Computed values

With r2SCAN on HSE06 geometries, we obtain for the C_O-Ga_Si associate in low quartz (silicon dioxide) (charge -1, spin 1, about C1 symmetry, nucleus: O with 2 Si at 1.62 to 1.63 Å, 2.75 Å from the atom with the most spin) a ¹⁷O CQ of -4.70 MHz and an integrated spin magnetization in the atom's Voronoi volume of 0.026 electrons.
With r2SCAN on HSE06 geometries, we obtain for the point defect Co_Hf in monoclinic hafnium dioxide (charge +1, spin 1, about C1 symmetry, nucleus: O with 1 Co at 1.83 Å and 2 Hf at 2.11 to 2.16 Å, 1.83 Å from the atom with the most spin) (remark: a lower, rearranged state exists; the ground state is unsure) a ¹⁷O CQ of -5.89 MHz and an integrated spin magnetization in the atom's Voronoi volume of 0.099 electrons.